{"formula": "Re_Mo with an adjacent S vacancy in freestanding single-layer 2H-MoS2", "xc": "rev-vdW-DF2", "most stable charge with Fermi level in mid gap [e]": 0.00}
{"formula": "isolated titanium adatom on an unsupported 2H-MoTe2 monolayer", "xc": "HSE06", "most stable charge with Fermi level in mid gap [e]": 1, "highest stable charge [e]": 2, "lowest stable charge [e]": -1}
{"formula": "in-layer Se interstitial in free-standing 2H Janus WSSe monolayer", "xc": "rev-vdW-DF2", "most stable charge with Fermi level in mid gap [e]": 0.00}
{"formula": "Ge on Sn's site in free-standing monolayer 1T-SnS2", "xc": "rev-vdW-DF2", "remark": "a further charge may be stable", "most stable charge with Fermi level in mid gap [e]": 0.00}
{"formula": "Sb-for-P substitution in suspended monolayer black phosphorus", "xc": "dielectric-dependent range-separated hybrid r2SCAN", "most stable charge with Fermi level in mid gap [e]": 0.00, "only stable charge [e]": 0.00}
{"formula": "Cl on Sb's site in free-standing monolayer antimonene (buckled honeycomb)", "xc": "r2SCAN+rVV10", "most stable charge with Fermi level in mid gap [e]": 0.00}
{"formula": "cross-layer O_SeV_Se complex in suspended monolayer 2H-MoSe2", "xc": "rev-vdW-DF2", "most stable charge with Fermi level in mid gap [e]": 0.00}
{"formula": "P_Se point defect in suspended monolayer GaSe", "xc": "dielectric-dependent range-separated hybrid r2SCAN", "most stable charge with Fermi level in mid gap [e]": -1, "highest stable charge [e]": 1, "lowest stable charge [e]": -1}